* Sr2BiF2 [I4/mmm]: PBEsol incompressibility 46 GPa
* ordered MgSe0.5Te0.5 [P3m1, #156], -0.5% isotropic strain within the (0001) plane: B1WC computed minimum direct energy gap 2.604 eV